Hg substituting for Ga (4-fold site) in ScIr2Ga7 (Fmmm) (1 in 21) was studied in SevenNet-l3i5 (machine-learned potential), where its substitutional energy equals 0.83 eV.